DFT results

According to PBEsol, Pd2Cu5Be5 (P4/nmm, No. 129) has a density ρ of 7.70 g/cm^3, an energy relative to competing phases of 19 meV per atom and an electronic density of states at the Fermi level N(EF) of 0.31 per eV per atom.